Computed values

Q: What does r²SCAN give for a (10-10) slab of Ga2Au2MgSr [P-3m1, #164] (a half layer of SrMg termination above AuGa)?
A: The surface energy γ is 1.13 J m-2.

Q: What does r2SCAN with HSE06 band edges give for Sb on Sn's site in Er3CuSnS7 [P63] (in the growth that favours it most)?
A: The E_form (EF at midgap) is 0.97 eV.

Q: What does HSE06 give for the (P_Si + Si_i) complex in diamond cubic Si [Fd-3m, #227] (remark: P_Si–Si_i(+1) has rearranged away from the named sites)?
A: The pair binding energy (positive means attraction) for P_Si^{•} + Si_i^{×} -> (P_Si–Si_i)^{•} is 0.68 eV.

Task: estimate the r2SCAN+rVV10 with HSE06 band edges result for H_i in ordered Mg0.5Hg0.5Te [I-42d, #122] (in the growth regime where the defect forms most readily).
Answer: E_f(q = +1, EF = E_VBM) 0.84 eV and E_f(q = -1, EF = E_VBM) 3.02 eV

Q: What does r²SCAN give for the (110) surface of FeCo3Al2 [P4/mmm] (ending in FeCo3Al2 over FeCo3Al2)?
A: The mean tensile surface stress (τ11 + τ22)/2 is 2.3 N/m.

Task: estimate the r²SCAN result for the (10-11) surface of Ba3V2O3S4 [P63] (ending in BaS over S).
Answer: work function 3.61 eV

Q: What does r²SCAN give for the (10-10) surface of Ba6Pd2Ag [P-31m] (ending in Ba2Pd over Ba2Pd)?
A: The work function is 2.31 eV.

Task: estimate the r2SCAN with HSE06 band edges result for O on N's site in spinel Sn3N4 [Fd-3m] (remark: Its formation energy is below zero at every Fermi level, so either the crystal takes up this defect in bulk, or a competing phase that would limit it isn't listed).
Answer: donor level (0/+1) below Ec 0.01 eV

Task: estimate the r²SCAN result for a (011) slab of ordered Ga0.25Al0.75N [Pm, #6] (Al2N2 termination above GaAlN2 and, on the other side, GaAlN2 termination above Al2N2).
Answer: average surface energy 2.27 J m-2, energy of filled surface states above the top of the valence band 0.41 eV, surface LUMO depth below the bulk conduction band minimum 0.85 eV and tensile surface stress averaged over both faces and all in-plane directions -1.7 N/m

Task: estimate the HSE06 result for a (100) slab of AuSeO3 [P-1, #2] (O termination above Se and O, from the bulk band edges).
Answer: ionization potential (IP) 6.29 eV

Q: What does HSE06 give for Al_i in grossite Al4CaO7?
A: The transition level (+1/+3) above Ev is 4.13 eV and the transition level (+1/+3) below Ec is 1.70 eV.

Q: What does r2SCAN+rVV10 give for a random alloy of Mo0.65Zr0.35Se2 [R3m]?
A: The enthalpy of formation is -0.91 eV per atom.

Task: estimate the r2SCAN+rVV10 with HSE06 band edges result for Ge_Al in AlSr2GeP [P21/m, #11] (in the growth regime where the defect forms most readily).
Answer: E_form (EF at midgap) 0.88 eV

Q: What does HSE06 give for the (Mg_Si + Si_N) complex in β-Si3N4 [P63/m, #176] (remark: shallow levels aren't counted)?
A: The most positive stable charge state is 3 e and the most negative thermodynamically stable charge state is -3 e.

Task: estimate the r2SCAN+rVV10 with HSE06 band edges result for Zn_Si in ZnSiSb2 [I-42d, #122] (remark: further charges may be stable).
Answer: acceptor level (−1/0) above Ev 0.07 eV, acceptor level (−1/0) below Ec 1.10 eV, double acceptor level (−2/−1) above Ev 0.28 eV and double acceptor level (−2/−1) below Ec 0.90 eV

Q: What does r2SCAN with HSE06 band edges give for F_O in PtCdGeO5 [C2/c, #15] (Wyckoff 4e, x = 0, y = 0.09, z = 0.25)?
A: The N_unpaired (q = +1) is 0.00, the N_unpaired (q = 0) is 1 and the N_unpaired (q = -1) is 0.00.

Q: What does r2SCAN with HSE06 band edges give for Br_Se in AuAg3Se2 [I4132, #214]?
A: The donor level (0/+1) above Ev is 0.88 eV and the donor level (0/+1) below Ec is 0.01 eV.

Q: What does r²SCAN give for a (001) slab of CuCaSrGeSi2 [Fmmm, #69] (2 Ca termination above Ge and, on the other side, Ge termination above Cu)?
A: The average surface energy is 1.28 J m-2 and the tensile surface stress averaged over both faces and all in-plane directions is 0.2 N/m.

Task: estimate the r2SCAN with HSE06 band edges result for C_O in Ba3As2P4O16 [C2/c, #15] (8f position, fractional coordinates 0.16, 0.43, 0.34, synthesis conditions most favouring the defect).
Answer: E_form (EF at midgap) 4.43 eV

Q: What does r2SCAN with HSE06 band edges give for Al_Zn in alpha-V2Zn2O7 (remark: further charges may be stable)?
A: The zero-phonon energy for hole capture at a centre of charge 0 is 3.21 eV, the lattice reorganization energy λ (h⁺ capture, initial q = 0) is 0.70 eV, the mean phonon energy of the q → q + 1 hole-capture transition with q = 0 is 89 meV, the lower limit on the Huang–Rhys factor for hole capture by a center of charge 0 is 7.9, the crossing-point barrier for nonradiative multiphonon hole capture by the center in charge state 0 is 2.23 eV and the vertical emission energy for radiative hole capture by the 0 state is 2.51 eV.

Q: What does r²SCAN give for a (100) slab of beta-WP2 (WP2 termination above WP2)?
A: The surface energy γ is 2.57 J m-2.

Task: estimate the r2SCAN with HSE06 band edges result for interstitial H in Cu2ZnSiSe2S2 [C2] (in the growth that favours it most).
Answer: E_form (EF at midgap) 1.85 eV

Task: estimate the r²SCAN result for a (11-20) slab of V2MgAg2BaO8 [P-3, #147] (a half layer of O termination above a half layer of O and O).
Answer: energy of filled surface states above the top of the valence band 0.22 eV, surface LUMO depth below the bulk conduction band minimum 0.11 eV and mean tensile surface stress (τ11 + τ22)/2 -0.2 N/m

Q: What does r2SCAN+rVV10 give for neutral V_Se in 3R-InSe (Wyckoff position 3a at (0, 0, 0.49), Se-rich limit)?
A: The unrelaxed E_form is 3.06 eV and the total magnetic moment change ΔM is 0.0 μ_B.

Task: estimate the r²SCAN result for a (010) slab of Al4NiCe [Cmcm, #63] (Al termination above Ce and, on the other side, 2 Al termination above Al).
Answer: average surface energy 1.42 J m-2 and tensile surface stress averaged over both faces and all in-plane directions 0.2 N/m

Q: What does HSE06 give for a substitutionally disordered alloy of Ti0.875Zr0.125O2 [Pbca, #61]?
A: The separation between the VBM and the conduction-band edge close to wave vector (0.32, 0.04, 0) is 4.11 eV.

Task: estimate the r2SCAN+rVV10 result for a (210) slab of ordered Mg0.75Hg0.25Te [P-43m, #215] (a half layer of Mg termination above a half layer of Te, Mg (out of MgHg) and 2 Te and, on the other side, Hg (out of MgHg) termination above a half layer of Te, a half layer of Mg and 2 Te).
Answer: average surface energy 0.44 J m-2, energy of filled surface states above the top of the valence band 0.22 eV and tensile surface stress averaged over both faces and all in-plane directions 0.1 N/m

Task: estimate the r2SCAN+rVV10 result for the (110) surface of tetragonal TlS [I4/mcm] (ending in half a plane of Tl over S).
Answer: surface energy γ 0.32 J m-2

Task: estimate the r2SCAN with HSE06 band edges result for K_Ba in TaLaBa2O6 [C2/m, #12] (in the growth regime where the defect forms most readily).
Answer: E_form (EF at midgap) -0.43 eV

Task: estimate the r2SCAN+rVV10 with HSE06 band edges result for O_P in ordered InAs0.25P0.75 [P-43m, #215].
Answer: zero-phonon energy for hole capture at a centre of charge 0 0.97 eV, lattice reorganization energy λ (h⁺ capture, initial q = 0) 0.14 eV, mean phonon energy of the q → q + 1 hole-capture transition with q = 0 26 meV, lower limit on the Huang–Rhys factor for hole capture by a center of charge 0 5.5, crossing-point barrier for nonradiative multiphonon hole capture by the center in charge state 0 1.19 eV and vertical emission energy for radiative hole capture by the 0 state 0.83 eV

Task: estimate the r²SCAN result for a (10-1) slab of M'-TaYO4 (O termination above O and YTa).
Answer: energy of filled surface states above the top of the valence band 0.61 eV and mean tensile surface stress (τ11 + τ22)/2 2.0 N/m

Q: What does HSE06 give for S_N in Mg2PN3 [Cmc21, #36] (8b position, fractional coordinates 0.14, 0.2, 0.55)?
A: The transition level (−1/+1) above Ev is 3.38 eV and the transition level (−1/+1) below Ec is 1.69 eV.